First-principles data

BaY2Ag3 (P4/mmm) by HSE → electronic DOS in a window of about ±0.2 eV centered on the Fermi energy 0.583 states/eV per atom
Sc2CoGa (Fm-3m) by SOGGA (remark: not the ground state) → electronic DOS in a window of about ±0.2 eV centered on the Fermi energy 0.630 states/eV per atom, mean Fermi velocity ⟨vF⟩ 4.198 10⁵ m/s, spin polarization near EF -2.10 %